| Crystal | Symmetry | Case | Theory | Remark | Quadrupole coupling eQVzz/h of ⁵³Cr [MHz] | Field-gradient asymmetry η |
|---|---|---|---|---|---|---|
| monoclinic ZrO2 | P21/c, monoclinic | chromium on the zirconium site (Cr_Zr), charge +1, spin 1/2, about C1 symmetry, nucleus: Cr with 6 O at 1.62 to 2.28 Å, part of the defect and with the most spin | HSE06 | not checked against measurements | -34.7 | 0.19 |